First-principles data

## KCrO2 in R-3m
r2SCAN+rVV10 results
density: 4.33 g/cm³
formation energy with respect to competing phases: -70 meV per atom
E_coh: 4.80 eV atom⁻¹

## filled skutterudite Fe4LaP12
DFT-PBE results
density: 5.08 g/cm³
formation energy with respect to competing phases: -30 meV per atom
E_coh: 4.51 eV atom⁻¹
electronic DOS g(E_F): 0.44 per eV per atom
expt.: density 5.08 g/cm³ (X-ray density, X-ray diffraction)

## CaCoGa5 in P4/mmm
DFT (r2SCAN) results
density: 6.22 g/cm³
E_coh: 3.30 eV atom⁻¹
electronic DOS g(E_F): 0.36 per eV per atom

## strontium manganese antimonide SrMnSb2 in Pnma
r2SCAN+rVV10 results
density: 5.73 g/cm³
formation energy with respect to competing phases: -47 meV per atom
E_coh: 3.52 eV atom⁻¹
electronic DOS g(E_F): 0.01 per eV per atom

## copper indium tin selenide CuInSnSe4 in I-4
r2SCAN+rVV10 results
density: 5.58 g/cm³
formation energy with respect to competing phases: 12 meV per atom
E_coh: 3.49 eV atom⁻¹
expt.: CuInSnSe4 (tetragonal): density 5.58 g/cm³ (calculated from X-ray cell)

## PbHfF6 in P21/m
DFT (r2SCAN) results
density: 7.65 g/cm³
formation energy with respect to competing phases: 19 meV per atom
E_coh: 5.33 eV atom⁻¹

## sodium chromium chloride NaCrCl3 in C2221
r2SCAN+U results
density: 2.48 g/cm³
formation energy with respect to competing phases: 48 meV per atom

## gallium niobium bromide GaNbBr8 in Pmmn
r2SCAN+rVV10 results
density: 4.19 g/cm³
formation energy with respect to competing phases: 5 meV per atom
E_coh: 3.13 eV atom⁻¹

## LiN2O2Ti3 in C2/m
DFT (r2SCAN) results
density: 4.78 g/cm³
formation energy with respect to competing phases: 12 meV per atom
E_coh: 6.26 eV atom⁻¹
electronic DOS g(E_F): 0.31 per eV per atom

## Eu-Ir-Bi compound EuIrBi in Pnma
DFT-PBE results
density: 12.63 g/cm³
formation energy with respect to competing phases: 133 meV per atom
E_coh: 4.39 eV atom⁻¹
electronic DOS g(E_F): 1.13 per eV per atom

## silver tantalum niobium oxide Ag2TaNbO6 in P21/c
DFT (r2SCAN) results
density: 8.03 g/cm³
formation energy with respect to competing phases: 13 meV per atom
E_coh: 5.87 eV atom⁻¹

## manganese silicide Mn4Si in C2/m
DFT (r2SCAN) results
density: 6.28 g/cm³
E_coh: 3.64 eV atom⁻¹
electronic DOS g(E_F): 0.71 per eV per atom

## Rb-Mg-Pb compound Rb2MgPb in P4/nmm
DFT (r2SCAN) results
density: 3.43 g/cm³
formation energy with respect to competing phases: 2 meV per atom
E_coh: 1.69 eV atom⁻¹
electronic DOS g(E_F): 0.78 per eV per atom

## Li-Ag compound LiAg in Pmmn
DFT (r2SCAN) results
density: 5.83 g/cm³
E_coh: 2.36 eV atom⁻¹
electronic DOS g(E_F): 0.289 per eV per atom
expt.: LiAg (CsCl type, Pm-3m): density 5.99 g/cm³

## La7Os4C9 in C2/m
DFT (r2SCAN) results
density: 8.35 g/cm³
formation energy with respect to competing phases: -52 meV per atom
E_coh: 6.83 eV atom⁻¹
electronic DOS g(E_F): 0.32 per eV per atom

## uranium gold silicide UAuSi in Pnma
DFT-PBE results
density: 12.89 g/cm³
formation energy with respect to competing phases: 88 meV per atom
E_coh: 4.89 eV atom⁻¹
electronic DOS g(E_F): 2.02 per eV per atom

## GeH2Br2 (dibromogermane) in P21
r2SCAN+D4 results
density: 3.09 g/cm³
formation energy with respect to competing phases: 40 meV per atom

## cesium silver cobalt bromide Cs2AgCoBr6 in I4/mmm
r2SCAN+rVV10 results
density: 5.09 g/cm³
formation energy with respect to competing phases: 27 meV per atom
E_coh: 3.01 eV atom⁻¹
electronic DOS g(E_F): 0.11 per eV per atom

## yttrium ruthenium silicide YRu2Si2 in I4/mmm
DFT (r2SCAN) results
density: 6.97 g/cm³
formation energy with respect to competing phases: -171 meV per atom
E_coh: 6.18 eV atom⁻¹
electronic DOS g(E_F): 0.42 per eV per atom

## rubidium manganese chloride Rb2MnCl5 in Cmcm
r2SCAN+U results
density: 2.73 g/cm³
formation energy with respect to competing phases: 3 meV per atom

## double perovskite CoLa2O6Ti
r2SCAN+U results
density: 6.45 g/cm³
formation energy with respect to competing phases: -31 meV per atom

## MgAuIn in Pnma
DFT (r2SCAN) results
density: 9.02 g/cm³
formation energy with respect to competing phases: 9 meV per atom
E_coh: 2.92 eV atom⁻¹
electronic DOS g(E_F): 0.30 per eV per atom

## KO8P3 in P-3
DFT (r2SCAN) results
density: 2.91 g/cm³
formation energy with respect to competing phases: 4 meV per atom
E_coh: 5.04 eV atom⁻¹

## ordered Hf0.5Zr0.5O2 in P21
DFT (r2SCAN) results
density: 7.92 g/cm³
formation energy with respect to competing phases: 0 meV per atom
E_coh: 7.67 eV atom⁻¹